Calculated properties

Within r2SCAN, the Cd_Cu defect in tetragonal CuCs5O2Te (P4/mmm, #123) (sublattice concentration 1/4) is found to have a lattice parameter a of 5.997 Å, a cell length c of 9.676 Å, an average of the 2 shortest interatomic distances from the doping site of 1.962 Å and a relative change in volume per atom of 2.271 %.